Simulation summary

Formula; Space group; Method; Result
Sr(NH3)2Br2; C2/m; r²SCAN+rVV10 shifted to the HSE06 gap; "refractive index at long wavelengths 1.59; electronic permittivity 2.54; refractive index at 589 nm 1.61; birefringence at long wavelengths 0.066; birefringence at 589 nm 0.070; Abbe number 41"
W5Mo4; I4/mmm; r2SCAN; volume 16 Å³ per atom